Simulation summary

GGA-PBEsol run on orthorhombic InGa2PSb2 [Imm2, No. 44], (010)-oriented surface, t_film = 4.3 Å finished: surface formation energy = 0.5 J/m^2
r²SCAN run on monoclinic Ag2Ni3Sn2 intermetallic [C2/m, No. 12], (001)-oriented surface, t_film = 10.2 Å (remark: doubtful: it includes the strain energy of another functional's geometry) finished: surface formation energy = 1.1 J/m^2
LDA run on rhombohedral InAl2BSb4 [R3m, No. 160], (11-20)-oriented surface, t_film = 10.5 Å finished: surface formation energy = 0.5 J/m^2
PBE+U run on ilmenite-type zinc metatitanate [R-3, No. 148], (0001)-oriented surface, t_film = 18.4 Å (remark: doubtful: it includes the strain energy of another functional's geometry) finished: surface formation energy = 0.8 J/m^2
PET-OMat-S (machine-learned potential) run on rhombohedral nickel tin antimonide (NiSnSb2) [R3m, No. 160], (11-20)-oriented surface, t_film = 8.3 Å finished: surface formation energy = 0.1 J/m^2
GGA-PBE run on hexagonal Au2InGa2 intermetallic [P63/mmc, No. 194], (0001)-oriented surface, t_film = 13.2 Å finished: surface formation energy = 0.6 J/m^2
PET-MAD-S 1.6+D3(BJ) (machine-learned potential) run on CaSeO3 [Pnma], (110) surface, 5.2 Å film finished: surface formation energy = 0.5 J/m^2
SevenNet-l3i5 (machine-learned potential) run on orthorhombic titanium molybdenum phosphide (TiMoP2) [Imm2, No. 44], (010)-oriented surface, t_film = 8.3 Å finished: surface formation energy = 2.0 J/m^2